Formula  Space group  Theory  Calculated band gap [eV]  observed
MnAg2Au6  C2/m, #12  r²SCAN  0.0  -
CsK2CaBr5  Immm  HSE06  5.2  -
Ag2CuPtO4  P2/m, #10  HSE06  1.8  -
Ba2BrCl3  P-4m2, #115  HSE06  6.4  -
Li2NiCr3O8  R-3m  HSE06  0.9  -
KTl2MoF6  Fm-3m, #225  HSE06  2.3  -
LaMgAu2Ga  I-4m2, #119  r²SCAN  0.0  -
NaCuOsO5  C2/c, #15  HSE06  0.4  -
beta2-Na2UF6  -  HSE06  3.5  -
Hf3InN  Cmcm, #63  r²SCAN  0.0  -
Rb3Ca2BiO6  C2/m, #12  r²SCAN  2.2  -
Nb4AlGeC2  P-6m2  r²SCAN  0.0  -
Ti4FeNi  F-43m, #216  r²SCAN  0.0  -
K2MnO4  Pnma  HSE06  1.8  -
Ba2InSbTe5  Cmc21, #36  HSE06  1.2  -
CsLiP2O6  Fdd2, #43  r²SCAN  6.2  -
Cs2NaRhCl6  Fm-3m, #225  HSE06  3.0  -
Na2NpTiO6  P4mm, #99  HSE06  3.5  -
La5As4N  I4, #79  r2SCAN+rVV10  0.2  -
SrY2Al9  R-3m, #166  r²SCAN  0.0  -
lead zirconium oxide  Cm, #8  HSE06  3.7  -
YCu5Al7  Imm2, #44  r²SCAN  0.0  -
Cs2TaAt6  I4/mmm, #139  r2SCAN+rVV10  0.2  -
La2NiSn6  Amm2, #38  r²SCAN  0.0  -
C6H4N4O2Zn  P212121  HSE06  4.3  -
La2RhPt3P4  P-4m2, #115  r²SCAN  0.0  -
Cu2Ga2Se3S  C2, #5  HSE06  1.5  CuGaS0.5Se1.5 (alloy, I-42d): optical gap 1.67 eV (absorption)
Ag2PdF4  P21/c, #14  HSE06  2.9  -
Tl3Sr2PaTe6  C2/m, #12  HSE06  1.5  -
Cs3Mn2Br7  I4/mmm, #139  HSE06  4.4  -
BaYCoMnO5  P4mm  HSE06  0.0  -
Be4(P2S6)3  C2/m, #12  HSE06  2.8  -